bixbyite indium oxide, complex of a N-on-O substitution and a Sn-on-In substitution, charge 0, on the In site with 6 O at 2.18 Å by DFT (r2SCAN) (remark: such values missed their lab check) → initial-state shift in O 1s core-electron binding energy (ΔCEBE) from its perfect-crystal value, for a single atom 3.6 Å from the defect center -0.01 eV, initial-state shift in O 1s core-electron binding energy (ΔCEBE) from its perfect-crystal value, for a single atom 3.7 Å from the defect center -0.24 eV
monoclinic hafnium oxide, complex of a F-on-O substitution and a Si-on-Hf substitution, charge +1, on the O site with 3 Hf at 2.04 to 2.14 Å by DFT (r2SCAN) (remark: such values missed their lab check) → initial-state shift in O 1s core-electron binding energy (ΔCEBE) from its perfect-crystal value, for a single atom 3.2 Å from the defect center 0.23 eV, initial-state shift in O 1s core-electron binding energy (ΔCEBE) from its perfect-crystal value, for a single atom 3.4 Å from the defect center 0.12 eV, initial-state shift in O 1s core-electron binding energy (ΔCEBE) from its perfect-crystal value, for a single atom 3.6 Å from the defect center 0.06 eV, initial-state shift in O 1s core-electron binding energy (ΔCEBE) from its perfect-crystal value, for a single atom 3.7 Å from the defect center 0.21 eV, initial-state O 1s ΔBE referenced to the defect-free host (1 atom, distance to defect center 3.8 Å, algebraic minimum over 2 nonequivalent sites at that distance) 0.12 eV, initial-state ΔE_B(O 1s) w.r.t. perfect crystal (one atom at r = 3.8 Å from defect center, higher-valued of 2 site types at this r) 0.19 eV
monoclinic ZrO2 (P21/c), Al on Zr's site next to interstitial F, charge -2, on the O site with 3 Zr at 2.05 to 2.16 Å by DFT (r2SCAN) (remark: such values missed their lab check) → initial-state shift in O 1s core-electron binding energy (ΔCEBE) from its perfect-crystal value, for a single atom 3.2 Å from the defect center -0.48 eV, initial-state shift in O 1s core-electron binding energy (ΔCEBE) from its perfect-crystal value, for a single atom 3.3 Å from the defect center -0.38 eV, initial-state shift in O 1s core-electron binding energy (ΔCEBE) from its perfect-crystal value, for a single atom 3.5 Å from the defect center -0.49 eV, initial-state shift in O 1s core-electron binding energy (ΔCEBE) from its perfect-crystal value, for a single atom 3.7 Å from the defect center -0.37 eV, initial-state shift in O 1s core-electron binding energy (ΔCEBE) from its perfect-crystal value, for a single atom 3.8 Å from the defect center -0.54 eV
α-alumina, complex of a Ga-on-Al substitution and the O vacancy, charge +2 by DFT (r2SCAN) (remark: such values missed their lab check) → initial-state O 1s core-level binding-energy shift relative to the perfect crystal, averaged over 2 atoms 2.0 Å from the defect center (3rd highest value among 3 site types at that distance) 1.23 eV, initial-state O 1s core-level shift (ΔBE) from pristine bulk for one atom in the shell 2.0 Å from the defect center, ranked 2nd of the shell's 3 site classes by decreasing value 1.29 eV, O 1s binding energy shift from the defect-free crystal in the initial-state approximation, for one atom 2.0 Å from the defect centre (highest value of 3 site types at this distance) 1.47 eV, initial-state shift in O 1s core-electron binding energy (ΔCEBE) from its perfect-crystal value, for a single atom 2.8 Å from the defect center 1.12 eV, initial-state shift in O 1s core-electron binding energy (ΔCEBE) from its perfect-crystal value, for a single atom 2.9 Å from the defect center 1.16 eV, initial-state O 1s ΔBE referenced to the defect-free host (1 atom, distance to defect center 3.2 Å, algebraic minimum over 2 nonequivalent sites at that distance) 0.92 eV
α-quartz silica, complex of a C-on-Si substitution and a S-on-O substitution, charge 0 by DFT (r2SCAN) (remark: such values missed their lab check) → ΔE_B(O 1s) relative to the perfect crystal (initial state, mean of 2 atoms 1.9 Å from the defect centre) 0.62 eV, initial-state shift in O 1s core-electron binding energy (ΔCEBE) from its perfect-crystal value, for a single atom 2.0 Å from the defect center 0.69 eV, initial-state shift in O 1s core-electron binding energy (ΔCEBE) from its perfect-crystal value, for a single atom 3.2 Å from the defect center 0.04 eV, initial-state O 1s ΔBE referenced to the defect-free host (1 atom, distance to defect center 3.3 Å, algebraic minimum over 2 nonequivalent sites at that distance) 0.06 eV, initial-state ΔE_B(O 1s) w.r.t. perfect crystal (one atom at r = 3.3 Å from defect center, higher-valued of 2 site types at this r) 0.22 eV, ΔE_B(O 1s) relative to the perfect crystal (initial state, mean of 2 atoms 3.6 Å from the defect centre) 0.07 eV
beta-gallium oxide (C2/m), complex of an In-on-Ga substitution and interstitial Ga, charge +1, on the Ga site with 6 O at 1.94 to 2.07 Å by DFT (r2SCAN) (remark: such values missed their lab check) → initial-state shift in O 1s core-electron binding energy (ΔCEBE) from its perfect-crystal value, for a single atom 3.3 Å from the defect center 1.16 eV, initial-state shift in O 1s core-electron binding energy (ΔCEBE) from its perfect-crystal value, for a single atom 3.4 Å from the defect center 0.62 eV, initial-state shift in O 1s core-electron binding energy (ΔCEBE) from its perfect-crystal value, for a single atom 3.6 Å from the defect center 0.76 eV, initial-state shift in O 1s core-electron binding energy (ΔCEBE) from its perfect-crystal value, for a single atom 4.1 Å from the defect center 0.08 eV, initial-state shift in O 1s core-electron binding energy (ΔCEBE) from its perfect-crystal value, for a single atom 4.2 Å from the defect center 0.16 eV
ordered Hf₀.₅Zr₀.₅O₂ (Pc), Au-on-Hf substitution, polar orthorhombic phase, Hf and Zr in alternate (001) planes, charge +1 by DFT (r2SCAN) (remark: such values missed their lab check) → initial-state O 1s core-level shift (CLS, binding-energy scale) from the perfect lattice for one atom in the shell 2.0 Å from the defect center, ranked 3rd of the shell's 3 site classes by decreasing value 1.00 eV, initial-state O 1s core-level shift (ΔBE) from pristine bulk for one atom in the shell 2.0 Å from the defect center, ranked 2nd of the shell's 3 site classes by decreasing value 1.31 eV, O 1s E_B(defective) − E_B(pristine), initial state only, 2-atom average for the highest-valued of 3 kinds of site at 2.0 Å from the defect centre 1.40 eV, initial-state O 1s ΔBE referenced to the defect-free host (1 atom, distance to defect center 2.1 Å, algebraic minimum over 2 nonequivalent sites at that distance) 0.90 eV, initial-state ΔE_B(O 1s) w.r.t. perfect crystal (one atom at r = 2.1 Å from defect center, higher-valued of 2 site types at this r) 0.97 eV, initial-state shift in O 1s core-electron binding energy (ΔCEBE) from its perfect-crystal value, for a single atom 2.9 Å from the defect center -0.45 eV
InGaZnO4 (P2/m), S on O's site, Ga and Zn ordered in rows, charge 0, on the O site with 1 Ga at 1.94 Å and 3 In at 2.21 to 2.23 Å by DFT (r2SCAN) (remark: such values missed their lab check) → initial-state shift in O 1s core-electron binding energy (ΔCEBE) from its perfect-crystal value, for a single atom 5.2 Å from the defect center -0.17 eV, ΔE_B(O 1s) relative to the perfect crystal (initial state, mean of 3 atoms 5.3 Å from the defect centre) -0.16 eV, initial-state shift in O 1s core-electron binding energy (ΔCEBE) from its perfect-crystal value, for a single atom 5.4 Å from the defect center -0.14 eV